Calculated properties

adsorbate-free Ru(0001) against model SiOCH (methylated a-SiO2, 2.8 Si-bound CH3 and 1.4 OH per square nanometre), initial uptake of tricarbonyl(trimethylenemethane)ruthenium after the inhibitor butanal (100 Pa; a layer with a one-molecule gap in each cell wherever it stays), p_precursor = 10 Pa
functional: transition-state theory on r2SCAN+rVV10 (no better than guessing on published processes)
remark: this method missed its lab check on sticking probabilities; first steps on ideal surfaces, not a film's selectivity; one patch of a glass that a learned potential made; the limits are for a further step that takes 1 s or no time; the slab may have a lower form; this approach missed its lab check on selectivity; uptake on Ru(0001) is rough; uptake on SiOCH may be too low
lower limit of log10 of the uptake rate on Ru(0001) over that on SiOCH (250 °C): 9.0
lower limit of log10 of the uptake rate on Ru(0001) over that on SiOCH (350 °C): 7.7
upper limit of log10 of the uptake rate on Ru(0001) over that on SiOCH (250 °C): 10.4
upper limit of log10 of the uptake rate on Ru(0001) over that on SiOCH (350 °C): 11.0